We ran RPBE//rev-vdW-DF2 on H transfer from adsorbed cyclo[C(CH₃)(SiH₃)CHCHCHCH] to the Si-terminated PtSi(011) surface (indexed with b < a < c) to form adsorbed cyclo[C(CH₃)(SiH₂)CHCHCHCH] (remark: the barrier may be too low, as DFT didn't follow the whole path) and found that its energy barrier for the surface reaction from the adsorbed initial state is 0.42 eV and its TS energy vs. gas-phase reactant is -0.02 eV.
We ran DD-PBE0 on r2SCAN geometries on an interstitial Ga in PSG, P/Si = 0.125 (mean over cells' lowest sites) (remark: not checked against measurements; the glass is a bond-switching model) and found that its transition level (+3/+1) above Ev is 3.48 eV and its donor level (+1/0) above Ev is 7.46 eV.
We ran r²SCAN on interstitial O paired with Ti substituting for Mo in Mo [#229] (108-site supercell, 1.87 Å apart, sharing 4 host neighbours, O beside 5 Mo) (remark: not checked against measurements) and found that its Eb (positive if bound) is 0.853 eV.
We ran RPBE on rescaled r2SCAN geometries on interstitial C paired with Ti substituting for Al in CuAl₂ [#140] (θ phase structure, 96-site supercell) (remark: not checked against measurements; the interaction reaches far, so further shells and periodic images may matter) and found that its binding energy of the lowest-energy configuration found (positive = attractive) is 0.133 eV.
When Ta₂V₃Si [#194] (r2SCAN structure) is calculated with LAK + Boltzmann transport with a constant mean free path (remark: not checked against measurements), the transverse ordinary magnetoresistance Δρ/ρ0 (three-axis mean, B × mean free path = 100 T·nm) is 3.1 %, the transverse ordinary magnetoresistance Δρ/ρ0 (three-axis mean, B × mean free path = 1000 T·nm) is 56 %, the longitudinal orbital MR ratio [ρ(B) − ρ(0)]/ρ(0) at Bℓ = 100 T nm, three-axis mean is 1.4 % and the longitudinal orbital MR ratio [ρ(B) − ρ(0)]/ρ(0) at Bℓ = 1000 T nm, three-axis mean is 23 %.
We ran HSE06-D3(BJ)//r2SCAN+rVV10 on the ligand transfer F* + NbCl5 → Cl* + NbFCl4, which hands Cl to a top Si atom (originally bonded to 3 O and 1 F) on α-cristobalite SiO2(101) with 4.9 F per nm² (1.63 nm² cell) (remark: not checked against measurements) and found that its initial-state adsorption energy E_ads (negative values indicate binding) is -0.51 eV, its ΔE (separated reactants → separated products) is 0.28 eV, its E(adsorbed products) − E(separated reactants) is -0.24 eV and its E_des of the gaseous product is 0.51 eV.
We ran DD-PBE0 on HSE06 geometries on a Pt–C defect pair (Pt_{Si}–Cᵢ) in c-Si (charge -1, spin 1/2, about Cs symmetry, nucleus: Si with 1 C at 1.87 Å, 3 Si at 2.30 to 2.51 Å and 1 Pt at 2.40 Å, 1.87 Å from the atom with the most spin, mean of 2 alike) (remark: the isotropic part lacks core polarization) and found that its ²⁹Si isotropic hf coupling (Axx + Ayy + Azz)/3 is 21.9 MHz and its ²⁹Si anisotropic HFCC A_aniso (A∥ = A_iso + 2A_aniso) is -0.49 MHz.
We ran r2SCAN + SOC + Boltzmann transport on hexagonal PtPb (remark: the same calculation in r2SCAN missed its lab check) and found that its electrical resistivity due to phonon scattering at 373 K, current along a is 21.5 μΩ-cm, its phonon-limited electrical resistivity along c at 373 K is 46.5 μΩ-cm and its phonon-limited electrical resistivity at 373 K, averaged over directions is 26.2 μΩ-cm.